Q: What does r2SCAN give for Nb$_{2}$FeB$_{2}$ in P4/mbm, #127?
A: The mean Bader basin volume (Nb) is 12.4 Å³, the mean Bader basin volume (Fe) is 12.0 Å³ and the mean Bader basin volume (B) is 10.2 Å³.

Q: What does r2SCAN+rVV10 give for La$_{6}$P$_{3}$OS$_{2}$ in C2/m, #12?
A: The mean Bader basin volume (La) is 22.3 Å³, the mean Bader basin volume (P) is 30.8 Å³, the mean Bader basin volume (O) is 17.8 Å³ and the mean Bader basin volume (S) is 27.7 Å³.

Task: estimate the r2SCAN result for La$_{4}$Ce$_{3}$YN$_{8}$ in R$\bar{3}$m, #166.
Answer: mean Bader basin volume (La) 19.9 Å³, mean Bader basin volume (Ce) 17.8 Å³, mean Bader basin volume (Y) 13.9 Å³ and mean Bader basin volume (N) 15.8 Å³

Task: estimate the r2SCAN result for Rb$_{2}$KTlF$_{6}$ in C2/m, #12.
Answer: mean Bader basin volume (Rb) 27.6 Å³, mean Bader basin volume (K) 18.7 Å³, mean Bader basin volume (Tl) 14.9 Å³ and mean Bader basin volume (F) 17.7 Å³

Q: What does r2SCAN give for Mo$_{2}$Rh in I4/mmm, #139?
A: The mean Bader basin volume (Mo) is 14.8 Å³ and the mean Bader basin volume (Rh) is 15.4 Å³.

Q: What does r2SCAN give for Zn$_{4}$P$_{6}$N$_{12}$Se in I$\bar{4}$3m, #217?
A: The mean Bader basin volume (Zn) is 11.5 Å³, the mean Bader basin volume (P) is 3.4 Å³, the mean Bader basin volume (N) is 14.9 Å³ and the mean Bader basin volume (Se) is 32.8 Å³.

Q: What does r2SCAN give for Dy3PbC in Pm-3m?
A: The mean Bader basin volume (Dy) is 18.5 Å³, the mean Bader basin volume (Pb) is 43.7 Å³ and the mean Bader basin volume (C) is 17.7 Å³.

Q: What does r2SCAN give for NiCu$_{5}$ in Cm, #8?
A: The mean Bader basin volume (Ni) is 11.4 Å³ and the mean Bader basin volume (Cu) is 11.2 Å³.

Q: What does r2SCAN give for Sr$_{3}$Co$_{2}$Ge$_{7}$ in Cmmm, #65?
A: The mean Bader basin volume (Sr) is 17.6 Å³, the mean Bader basin volume (Co) is 15.2 Å³ and the mean Bader basin volume (Ge) is 23.1 Å³.

Task: estimate the r2SCAN+U+rVV10 result for FeW$_{2}$Cl$_{10}$ in C2/c, #15.
Answer: mean Bader basin volume (Fe) 10.8 Å³, mean Bader basin volume (W) 13.2 Å³ and mean Bader basin volume (Cl) 27.8 Å³

Task: estimate the r2SCAN+rVV10 result for C$_{10}$H$_{14}$O$_{5}$ in P$\bar{1}$, #2.
Answer: mean Bader basin volume (C) 8.2 Å³, mean Bader basin volume (H) 5.8 Å³ and mean Bader basin volume (O) 16.0 Å³

Q: What does r2SCAN give for CaLaSn2 in Amm2?
A: The mean Bader basin volume (Ca) is 16.1 Å³, the mean Bader basin volume (La) is 27.0 Å³ and the mean Bader basin volume (Sn) is 41.0 Å³.

Q: What does r2SCAN give for TaAl4 in I4/m?
A: The mean Bader basin volume (Ta) is 23.5 Å³ and the mean Bader basin volume (Al) is 14.1 Å³.

Task: estimate the r2SCAN+U+rVV10 result for K$_{3}$Mn$_{2}$Br$_{5}$Cl$_{2}$ in I4/mmm, #139.
Answer: mean Bader basin volume (K) 23.3 Å³, mean Bader basin volume (Mn) 11.6 Å³, mean Bader basin volume (Br) 36.0 Å³ and mean Bader basin volume (Cl) 39.2 Å³

Q: What does r2SCAN+rVV10 give for Be$_{2}$(PO$_{4}$)(OH)·2H$_{2}$O in P2$_{1}$/c, #14?
A: The mean Bader basin volume (Be) is 1.4 Å³, the mean Bader basin volume (H) is 1.7 Å³, the mean Bader basin volume (P) is 2.7 Å³ and the mean Bader basin volume (O) is 16.7 Å³.

Q: What does r2SCAN give for AgInGa$_{2}$ in C2/m, #12?
A: The mean Bader basin volume (Ag) is 19.7 Å³, the mean Bader basin volume (In) is 23.4 Å³ and the mean Bader basin volume (Ga) is 19.0 Å³.

Task: estimate the r2SCAN result for MgRuZn$_{3}$ in P2/m, #10.
Answer: mean Bader basin volume (Mg) 5.4 Å³, mean Bader basin volume (Ru) 20.9 Å³ and mean Bader basin volume (Zn) 15.4 Å³

Task: estimate the r2SCAN result for La2GdAuO6 in P-1.
Answer: mean Bader basin volume (La) 18.2 Å³, mean Bader basin volume (Gd) 15.2 Å³, mean Bader basin volume (Au) 18.5 Å³ and mean Bader basin volume (O) 14.0 Å³

Task: estimate the r2SCAN+U+rVV10 result for Co(H3PO4)2(H2PO4)2 in P-1.
Answer: mean Bader basin volume (Co) 9.2 Å³, mean Bader basin volume (H) 1.4 Å³, mean Bader basin volume (P) 2.8 Å³ and mean Bader basin volume (O) 16.0 Å³

Q: What does r2SCAN give for Y3Rh2Sn3 in P-62m?
A: The mean Bader basin volume (Y) is 15.3 Å³, the mean Bader basin volume (Rh) is 24.5 Å³ and the mean Bader basin volume (Sn) is 29.2 Å³.

Task: estimate the r2SCAN+rVV10 result for Na2Cd2Se2S in C2/m.
Answer: mean Bader basin volume (Na) 10.4 Å³, mean Bader basin volume (Cd) 21.2 Å³, mean Bader basin volume (Se) 40.2 Å³ and mean Bader basin volume (S) 35.8 Å³

Q: What does r2SCAN+rVV10 give for In$_{12}$Bi$_{3}$Sb in P4/mmm, #123?
A: The mean Bader basin volume (In) is 25.9 Å³, the mean Bader basin volume (Bi) is 32.2 Å³ and the mean Bader basin volume (Sb) is 31.5 Å³.

Task: estimate the r2SCAN result for CaIr$_{2}$ in P6$_{3}$/mmc, #194.
Answer: mean Bader basin volume (Ca) 12.0 Å³ and mean Bader basin volume (Ir) 20.5 Å³

Task: estimate the r2SCAN result for Zr$_{5}$AuSb$_{3}$ in P6$_{3}$/mcm, #193.
Answer: mean Bader basin volume (Zr) 16.3 Å³, mean Bader basin volume (Au) 23.6 Å³ and mean Bader basin volume (Sb) 29.6 Å³

Q: What does r2SCAN give for Mg$_{6}$IrZn in I4/mmm, #139?
A: The mean Bader basin volume (Mg) is 12.9 Å³, the mean Bader basin volume (Ir) is 46.7 Å³ and the mean Bader basin volume (Zn) is 25.9 Å³.

Q: What does r2SCAN give for LaP$_{2}$ (lanthanum diphosphide) in Cc, #9?
A: The mean Bader basin volume (La) is 21.3 Å³ and the mean Bader basin volume (P) is 24.2 Å³.

Q: What does r2SCAN give for Au5AlBi in P4/mmm?
A: The mean Bader basin volume (Au) is 21.1 Å³, the mean Bader basin volume (Al) is 7.9 Å³ and the mean Bader basin volume (Bi) is 26.7 Å³.

Q: What does r2SCAN give for BaCu2Zn2 in C2/c?
A: The mean Bader basin volume (Ba) is 28.4 Å³, the mean Bader basin volume (Cu) is 18.4 Å³ and the mean Bader basin volume (Zn) is 20.4 Å³.

Q: What does r2SCAN give for CsIF$_{8}$ in P4/nmm, #129?
A: The mean Bader basin volume (Cs) is 34.6 Å³, the mean Bader basin volume (I) is 7.5 Å³ and the mean Bader basin volume (F) is 14.5 Å³.

Q: What does r2SCAN give for Mn2MoGa in P4/mmm?
A: The mean Bader basin volume (Mn) is 12.4 Å³, the mean Bader basin volume (Mo) is 16.9 Å³ and the mean Bader basin volume (Ga) is 16.3 Å³.

Q: What does r2SCAN give for ZrRh$_{2}$Pd in P4/mmm, #123?
A: The mean Bader basin volume (Zr) is 12.0 Å³, the mean Bader basin volume (Rh) is 16.7 Å³ and the mean Bader basin volume (Pd) is 16.3 Å³.

Q: What does r2SCAN give for CaCu$_{2}$Zn$_{5}$ in Immm, #71?
A: The mean Bader basin volume (Ca) is 14.3 Å³, the mean Bader basin volume (Cu) is 16.7 Å³ and the mean Bader basin volume (Zn) is 16.6 Å³.